First-principles data

formula & space group & case & functional & remark & result \\
\hline
silver tetraiodozincate & I$\bar{4}$ & - & PBEsol+D3(BJ) & - & hole conductivity effective mass (directional harmonic mean) 0.434 mₑ \\
Hf$_3$CO$_2$ & Immm & biaxially strained by +2% in the (001) plane & HISS+SOC & - & calculated E$_{gap}$ 0.00 eV \\
Hf$_2$ZrTaSi$_2$ & Fmm2 & - & TM & - & heat of formation -0.82 eV per atom \\
Mg$_4$AlNbO$_8$ & F$\bar{4}$3m & - & PET-MAD-S 1.6 (machine-learned potential) & - & longitudinal wave velocity of the polycrystalline aggregate 8.284 km/s; transverse sound velocity v$_t$ of the polycrystalline aggregate 4.628 km/s; Θ$_D$ (elastic) 702.0 K \\
KNaMg$_2$P$_2$ & P4mm & - & LDA+SOC & - & heat of formation -0.67 eV per atom \\
InSbSeTe2 & C2/m & - & LDA & - & heat of formation -0.26 eV per atom \\
Li3PS3 & R3m & - & evGW0@r2SCAN & - & calculated E$_{gap}$ 4.26 eV \\
Ga4PAs2Sb & I-4 & -3% uniaxial strain along [110], other dimensions held & PBEsol & - & lowest zone-centre optic mode frequency (negative when imaginary) 66.32 cm-1 \\
L12 Ni$_3$Ge & Pm$\bar{3}$m & uniaxial ε_[111] = +1.6%, ε$_⊥$ = 0 & PET-OMat-S (machine-learned potential) & - & strain energy 2.903 meV atom⁻¹; uniaxial stress (+ tensile, − compressive) 5.019 GPa \\
HgPbSe2 & P-4m2 & +1% biaxial strain in the (110) plane & r2SCAN & - & strain energy 0.369 meV atom⁻¹; mean in-plane stress σ$_∥$ (positive = tensile) 0.167 GPa \\
CuIrNi2Al4 & Pmm2 & - & HSEsol & - & calculated E$_{gap}$ 0.00 eV \\
NaBeBi & P63/mmc & - & BEEF-vdW & - & heat of formation 0.05 eV per atom \\
antifluorite lithium telluride & - & -1.5% biaxial strain parallel to (001), zero out-of-plane strain & rev-vdW-DF2 & - & strain energy 2.209 meV atom⁻¹; mean in-plane stress σ$_∥$ (positive = tensile) -1.069 GPa \\
BaAuIn$_3$ & I4mm & - & AM05 & - & N(E) within ~0.2 eV of E$_F$ 0.386 states/eV per atom \\
Cd$_2$Zn$_3$Te$_5$ & I$\bar{4}$m2 & - & PBEsol & - & heat of formation -0.38 eV per atom \\
InAlBP$_3$ & Cm & - & rMGGAC & - & calculated E$_{gap}$ 1.14 eV \\
Zn3SeTeS & Cc, no. 9 & - & r2SCAN & - & volume per atom 23.4 A^3/atom \\
disodium hexafluorozirconate & P$\bar{3}$1m & - & HSE06+BSE & - & E$_b$ (lowest direct exciton) 3.810 eV; lowest optically allowed excitonic transition energy 6.096 eV; RI at 589 nm (incl. excitons) 1.525 \\
Zr2SiPTe2 & P-4m2 & - & HSE06+D3(BJ) & - & heat of formation -1.13 eV per atom \\
Cd5HgTe6 & P31m & - & PBEsol & - & heat of formation -0.34 eV per atom \\
PbCd$_2$ZnSe$_4$ & Pm & - & BEEF-vdW & without LO-TO splitting & maximum zone-center phonon frequency (no LO-TO splitting) 190 cm-1 \\
LaYIr$_2$B$_2$N$_2$ & P4mm & - & r2SCAN & - & calculated E$_{gap}$ 0.00 eV \\
MgCu$_2$GeTe$_3$Se & Cm & - & PBEsol & - & volume per atom 26.4 A^3/atom \\
InGaBAlP$_4$ & Pm & - & DD-r2SCANH+SOC & - & calculated E$_{gap}$ 1.26 eV \\
InAl$_3$AsP$_3$ & Amm2 & - & PET-OMat-S (machine-learned potential) & - & heat of formation -0.47 eV per atom \\
beta-Ga2O3 & C2/m & - & r2SCAN & - & shortest Ga nearest-neighbour distance 1.840 Å; longest center-to-vertex distance in the Ga coordination polyhedron 2.077 Å \\
K$_4$GaI$_5$ & I4 & - & PBEsol & - & mean electronic dielectric constant ε$_∞$ 3.576; isotropically averaged refractive index n(λ → ∞) 1.891; birefringence (n$_e$ − n$_o$) 0.025 \\
W$_4$SeTe$_7$ & Cm & uniaxially strained by -0.8% along [001] & r2SCAN+rVV10 & - & strain energy 0.703 meV atom⁻¹; uniaxial stress (+ tensile, − compressive) -1.127 GPa \\
In$_2$AlN$_3$ & P6$_3$mc & - & LDA & - & calculated E$_{gap}$ 0.49 eV \\
Ta$_4$CN & P$\bar{3}$m1 & - & PBEsol & - & volume per atom 13.4 A^3/atom \\
Ca$_2$AlTaO$_6$ & Fm$\bar{3}$m & - & SevenNet-0 (machine-learned potential) & - & lowest zone-centre optic mode frequency (negative when imaginary) -189.7 cm-1 \\
W$_4$AuSnC$_2$ & P$\bar{6}$m2 & - & PET-OMAD-S (machine-learned potential) & - & heat of formation 0.16 eV per atom \\